Crystal; Space group; Functional; Remark; Result
K5Te3; #87; r2SCAN+rVV10; -; bulk modulus B0 18 GPa
monochlorogermane(2 0 1); #36; r2SCAN+rVV10; -; γ_surf 0.1 J/m^2
KAs; #19; an independent-particle absorption spectrum (r2SCAN, shifted to HSE06's gap); -; "long-wavelength birefringence in the independent-particle approximation 0.518; polarization anisotropy of the absorption onset 0.44 eV; index of refraction n(λ → ∞) at the independent-particle level 2.61; high-frequency dielectric constant ε∞ in the independent-particle approximation 6.81; computed optical absorption edge minus bandgap 0.02 eV"
Sr3Ga4; #71; r2SCAN meta-GGA; -; "ωp,mid/ωp,max (principal values) 0.84; solar absorptivity of a planar surface 53 %; luminous transmittance in daylight (200 nm film) 0.00 %; negative of the ratio of the real to the imaginary part of the permittivity at 555 nm 0.07; reflectance (555 nm) 47 %; 555 nm reflectivity contrast between light polarizations 19 points"
Si2TeS2; Cc; r2SCAN+rVV10; -; "mass per unit volume 2.73 g/cc; energy above the lowest-energy combination of other phases 317 meV/atom; energy of cohesion 3.83 eV per atom"
ThNbC2; #166; r2SCAN meta-GGA; -; "Allen-Dynes logarithmic average frequency ωln calculated with the r2SCAN functional 22.1 meV; λL (clean limit, r2SCAN) 54 nm; ξ0 (clean limit, r2SCAN) 50 nm; superconducting gap variation over the Fermi surface (r2SCAN) 29 %; r2SCAN product λ⟨ω²⟩ of EPC constant and mean square phonon frequency 1036 meV²; Bc(0 K) 94 mT"
MoRu3; P63/mmc; G0W0 from r2SCAN; -; "hot-electron lifetime at 2 eV (G0W0) 8.6 fs; λ_IMFP of electrons at an energy of 2 eV (G0W0) 2.9 nm; λ_IMFP of electrons at an energy of 5 eV (G0W0) 1.7 nm; G0W0 quasiparticle lifetime of holes 2 eV below the Fermi level 5.6 fs; G0W0 hole inelastic mean free path at 2 eV 1.7 nm"
TaNi6In; P63/mmc; r2SCAN, for the best-conducting or the mean polarisation; above a zero of ε1 at 0.18 eV that is too damped to count; energy of the first plasmon for the polarisation of highest conductivity or averaged over polarisations 14.66 eV
enargite-type copper(I) tetrathiophosphate; -; HSE06 hybrid DFT; -; "computed minimum vertical gap between the valence and conduction bands 2.52 eV; mass per unit volume 4.13 g/cc; energy above the lowest-energy combination of other phases -92 meV/atom"
NbI2Br2; Immm; r2SCAN+rVV10; -; "mass per unit volume 5.14 g/cc; energy above the lowest-energy combination of other phases -18 meV/atom; energy of cohesion 3.33 eV per atom"
VMo5B4; P4/m; anisotropic Eliashberg theory in r2SCAN; -; anisotropic Eliashberg Tc with the r2SCAN functional (incl. SOC correction, if any) 3.6 K
LiCaSb; #62; QSGW with the vertex; -; "QP energy gap at the vertex-corrected QSGW level 1.66 eV; vertex-corrected QSGW direct band gap 1.66 eV"